We ran r²SCAN+U on monoclinic AgMnF5 (silver manganese fluoride) [No. 15] and found that its density is 4.38 g/cm³, its energy above competing phases is 2 meV/atom and its states at Fermi level is 0.19 per eV per atom.
When MgS2O6 [R-3] is calculated with DFT-r2SCAN, the volume is 13 Å³/atom.
When rhombohedral Ni3SeS [No. 146] is calculated with DFT-PBE, the bulk modulus is 115 GPa.
We ran DFT-HSE06 on rhombohedral NaAu3S2 (sodium gold sulfide) [No. 166] and found that its computed band gap is 3.4 eV.
When hexagonal LiFeBO3 [No. 176] is calculated with r²SCAN+U, the formation energy is -2.2 eV/atom.
We ran DFT-PBE on tetragonal LiNiVF6 (lithium nickel vanadium fluoride) [No. 102] and found that its density is 3.78 g/cm³ and its cohesive energy is 4.59 eV/atom.
When trigonal LuInTeO6 [No. 150] is calculated with r²SCANh, the computed least direct gap is 4.34 eV, the computed band gap with spin-orbit coupling is 4.30 eV, the density is 7.48 g/cm³ and the energy above competing phases is -17 meV/atom.
When cubic ScZrCoZn intermetallic [No. 216] is calculated with DFT-PBE, the largest atomic moment is 0.78 μB, the magnetisation is 0.00 T, the size of the spin polarisation at Fermi level is 0.0 % and the lead of parallel spins over the best other order is -12.6 meV per magnetic atom.
We ran r²SCAN+rVV10 on tetragonal KNaIn2Te4 (potassium sodium indium telluride) [No. 97] and found that its net magnetic moment is 0.0 μB/atom.
We ran DFT-r2SCAN on hexagonal BaSrAsI [No. 186] and found that its formation energy is -1.7 eV/atom.
When MnCl2 [I-42d] is calculated with PBE+U, the lead of the best altermagnetic order over the best other is 8.3 meV per magnetic atom and the largest altermagnetic splitting is 0.06 eV.
When LiFe2F6 [P321] is calculated with DFT-HSE06, the net magnetic moment is 0.6 μB/atom.